First-principles data

We ran r²SCAN+D4 on LiSrCuF6 in P312, no. 149 and found that its E_f is -2.91 eV/atom.
We ran r²SCAN on CaY3Pt4Zn2 in C2 and found that its E_f is -1.09 eV/atom.
We ran PBEsol on HgSb2Te2Cl2 in C2/m, no. 12 and found that its E_f is -0.36 eV/atom.
We ran r²SCAN on In2AlN2Sb in P3m1 and found that its E_f is -0.23 eV/atom.
When CuCNTe in P63mc, no. 186 is calculated with WC, the E_f is 0.38 eV/atom.
We ran rMS-RPBEl on NbVN2 in Pmm2, no. 25 (1:1 superlattice) and found that its E_f is -0.99 eV/atom.
When Pb2HgO2Cl2 in C2/m, no. 12 is calculated with LDA (remark: doubtful: it includes the strain energy of another functional's geometry), the E_f is -1.18 eV/atom.
We ran r²SCAN on cubic trihafnium tetranitride in I-43d, no. 220 and found that its E_f is -1.79 eV/atom.